First-principles data

PET-OMat-S (machine-learned potential) predicts that TiMoSi4 (No. 38) (remark: doubtful: it relaxed to a cell whose proportions differ from the given one's by over 8%) has a formation energy of -0.4 eV per atom.
PET-MAD-S 1.6 (machine-learned potential) predicts that B2 AuZn (Pm-3m) (+2% biaxial strain in the (001) plane) has a lowest optical phonon at the zone centre (negative if imaginary) of 122.7 cm⁻¹.